[r2SCAN+rVV10] amorphous SiO2 with 4.1 Si-CH3 groups/nm², I atom (bonded to Hf; one of 4 alike) of intact adsorbed HfI4, 0.69 nm⁻² coverage (remark: one small patch, and a learned potential made the glass; at best metastable, as a reacted form is lower): iodine–hafnium bond length = 2.78 angstrom, vertical position with respect to the top non-H surface atom prior to adsorption = 0.4 angstrom
[r2SCAN+rVV10] Ir(111) surface with a 1/4 ML (2×2) oxygen overlayer in fcc hollow sites, I atom (bonded to Hf, and to 3 Ir of the surface) of intact adsorbed HfI4, 0.98 nm⁻² coverage (remark: partly dissociated, with a bond stretched by over 18%; at best metastable, as a reacted form is lower; a bond of the surface opens): iodine–hafnium bond length = 3.02 angstrom, d_min(I_ads–Ir_surf) = 2.73 angstrom, longest I–Ir(surf) bond length = 3.17 angstrom, vertical position with respect to the top non-H surface atom prior to adsorption = 1.2 angstrom
[r2SCAN+rVV10] Ru(0001), with a quarter layer of O in hcp hollows (2×2), I atom (bonded to Hf, and to Ru of the surface) of intact adsorbed HfI4, coverage 0.99 per nm² (remark: partly dissociated, with a bond stretched by over 18%; a bond of the surface opens): iodine–hafnium bond length = 2.85 angstrom, bond length between adsorbate I and surface Ru = 2.75 angstrom, vertical position with respect to the top non-H surface atom prior to adsorption = 1.6 angstrom
[r2SCAN+rVV10] hydroxylated monoclinic HfO2(-111), with 2.3 terminal OH and 2.3 bridging OH per nm², I atom (in HfI3; bonded to Hf, and to Hf of the surface; accepting 2 H bonds from O; one of 2 alike) of the adsorbed product of the step O-H* + HfI4 → O-HfI3* + HI, coverage 0.76 per nm² (remark: the product may have lower forms): iodine–hafnium bond length = 2.97 angstrom, bond length between adsorbate I and surface Hf = 3.29 angstrom, closest H···acceptor contact distance in hydrogen bonds received from O–H groups = 2.71 angstrom, vertical position with respect to the top non-H surface atom prior to adsorption = 1.4 angstrom
[r2SCAN+rVV10] bare W(110), I atom (bonded to Hf, and to W of the surface; one of 2 alike) of intact adsorbed HfI4, coverage 0.88 per nm² (remark: partly dissociated, with a bond stretched by over 18%): iodine–hafnium bond length = 2.86 angstrom, bond length between adsorbate I and surface W = 2.90 angstrom, vertical position with respect to the top non-H surface atom prior to adsorption = 2.9 angstrom
[r2SCAN+rVV10] Si(100)-(2×1) with the dangling bond of every dimer atom saturated by one H, I atom (in HfI3; bonded to Hf; one of 3 alike) of the adsorbed product of the step Si-H* + HfI4 → Si-HfI3* + HI, 0.85 nm⁻² coverage (remark: the product may have lower forms): iodine–hafnium bond length = 2.66 angstrom, vertical position with respect to the top non-H surface atom prior to adsorption = 3.2 angstrom
[r2SCAN+rVV10] bare α-Al2O3(0001), I atom (bonded to Hf, and to Al of the surface; one of 3 alike) of intact adsorbed HfI4, coverage 0.73 per nm² (remark: at best metastable, as a reacted form is lower): iodine–hafnium bond length = 3.01 angstrom, bond length between adsorbate I and surface Al = 2.64 angstrom, vertical position with respect to the top non-H surface atom prior to adsorption = 2.8 angstrom
[r2SCAN+rVV10] a-Si3N4 with 4.3 NH2 sites and 4.3 NH sites per nm² of surface, I atom (bonded to Hf; one of 4 alike) of intact adsorbed HfI4, 0.86 nm⁻² coverage (remark: one small patch, and a learned potential made the glass; the surface is metastable, as it has a lower form; at best metastable, as a reacted form is lower): iodine–hafnium bond length = 2.86 angstrom, vertical position with respect to the top non-H surface atom prior to adsorption = 0.9 angstrom